With HSE06 (relaxed in HSE06), we obtain for N_O in amorphous In-Zn oxide (In:Zn = 1:5) (O site with Zn nearest neighbors at 1.95, 1.96, 1.96 and 2.01 Å before doping, EC − EF = 0, energies referred to ½N2 and ½O2) (remark: a learned potential made the glass; not checked against measurements, and a related check on crystals missed; one site in one model) a ΔEf (charge +1) of 5.24 eV, a ΔEf (charge 0) of 4.81 eV and a ΔEf (charge -1) of 3.99 eV.
With HSE06 hybrid DFT, we obtain for H interstitial near SiO2 on polar-face 4H-SiC (2.0 Å into the amorphous SiO2 from interface 2, the C face, (000-1), of 4H-SiC against SiO2, bonded to 1 O at charge +1, bonded to 1 C at charge -1, Fermi level at the VBM of 4H-SiC, against H2 molecules) (remark: one site in one model; the H stays a proton, with its electrons on the stack's own atoms; not checked against measurements) a ΔEf, charge state 0 of 0.64 eV.
With rev-vdW-DF2, we obtain for adsorbed TiNBr3 on N/Ti-terminated TiN(100) (remark: this method missed its lab check) a formation energy ΔEf with respect to solid titanium and gaseous HBr, NH3 and H2 of -6.70 eV.
Calculations on WO2(C2H4)Cl adsorbed on W(110) with r²SCAN+rVV10//rev-vdW-DF2 (remark: the same calculation in rev-vdW-DF2 missed its lab check; some starts fell apart, so it may be short-lived) yield an E_form (ref. W(s), CH4(g), HCl(g), H2O(g), H2(g)) of -3.07 eV.